Simulation summary

- ordered BaGe2Te1.5Se3.5 [F-43m]: r2SCAN+rVV10 shear modulus 15 GPa, tensile modulus 37 GPa
- PdBe4B (palladium beryllium boride) [R3m]: r2SCAN shear modulus 140 GPa, tensile modulus 333 GPa
- Cu2MgIn2S5 (copper magnesium indium sulfide) [Cm]: r2SCAN shear modulus 25 GPa, tensile modulus 67 GPa
- Pr2MgNiO6 (praseodymium magnesium nickel oxide) [P21/m]: r2SCAN shear modulus 83 GPa, tensile modulus 210 GPa
- Lu2SnS5 (lutetium tin sulfide) [Imm2]: r2SCAN shear modulus 27 GPa, tensile modulus 68 GPa
- NaCuO2 (sodium copper oxide) [Pnnm]: r2SCAN shear modulus 39 GPa, tensile modulus 99 GPa
- CsAu3In6 [R-3m]: r2SCAN shear modulus 14 GPa, tensile modulus 37 GPa
- Cu4S5 (copper sulfide) [I-42m]: r2SCAN+rVV10 shear modulus 20 GPa, tensile modulus 56 GPa
- ZrW2N4 (zirconium tungsten nitride) [Pbcn]: r2SCAN shear modulus 135 GPa, tensile modulus 348 GPa
- Nd2BiO2 (neodymium bismuth oxide) [I4/mmm]: r2SCAN+rVV10 shear modulus 35 GPa, tensile modulus 91 GPa
- LiAl3O6H2 [R3m]: r2SCAN shear modulus 85 GPa, tensile modulus 216 GPa
- InTe [Fm-3m]: PBEsol shear modulus 17 GPa, tensile modulus 45 GPa
- PbSn3Se4 [P21/m]: r2SCAN+rVV10 shear modulus 18 GPa, tensile modulus 46 GPa
- PbGeO4 [I41/a]: r2SCAN shear modulus 48 GPa, tensile modulus 132 GPa
- HBr [Pnma]: r2SCAN+D4 shear modulus 4 GPa, tensile modulus 10 GPa
- La3Sn intermetallic [Pm-3m]: r2SCAN+rVV10 shear modulus 26 GPa, tensile modulus 65 GPa
- Tl4Ge7S3 [P-3m1]: r2SCAN+rVV10 shear modulus 22 GPa, tensile modulus 55 GPa
- Sm6CrO12 [R-3]: r2SCAN shear modulus 59 GPa, tensile modulus 156 GPa
- Zr2Rh intermetallic [I4/mmm]: PBEsol shear modulus 57 GPa, tensile modulus 152 GPa
- NH4Na2Tl3Be2InAlF14 [P1]: r2SCAN+rVV10 shear modulus 17 GPa, tensile modulus 44 GPa
- SrGaSn intermetallic [P-6m2]: LDA shear modulus 30 GPa, tensile modulus 74 GPa
- Mg6NbO8 (magnesium niobium oxide) [Pmma]: r2SCAN shear modulus 99 GPa, tensile modulus 246 GPa
- InNb3S6 (indium niobium sulfide) [P6322]: r2SCAN shear modulus 36 GPa, tensile modulus 85 GPa
- Nb2PdTe6 (niobium palladium telluride) [C2/m]: r2SCAN shear modulus 16 GPa, tensile modulus 41 GPa
- Al2O3 [Cm]: r2SCAN shear modulus 89 GPa, tensile modulus 221 GPa [experiment: Al2O3 (corundum, R-3c): Young's modulus = 380 GPa (synthetic); Al2O3 (α, R-3c): shear modulus = 152 GPa (99.5% purity commercial ceramic)]
- ordered NiW0.5Mo0.5Se2Cl2 [P-6m2]: r2SCAN+rVV10 shear modulus 25 GPa, tensile modulus 63 GPa
- ZrSn3O8 (zirconium tin oxide) [P2/c]: r2SCAN shear modulus 86 GPa, tensile modulus 224 GPa
- Zr2HfGeO8 [I-42m]: r2SCAN shear modulus 70 GPa, tensile modulus 191 GPa
- ordered LiInTe0.5S1.5 [C2]: r2SCAN+rVV10 shear modulus 16 GPa, tensile modulus 43 GPa
- Ga2BiGe4SbTe12 [P1]: r2SCAN+rVV10 shear modulus 15 GPa, tensile modulus 38 GPa
- HgNpO4 (mercury neptunium oxide) [Cmmm]: r2SCAN+U shear modulus 25 GPa, tensile modulus 68 GPa
- zinc-blende AlP: r2SCAN shear modulus 52 GPa, tensile modulus 130 GPa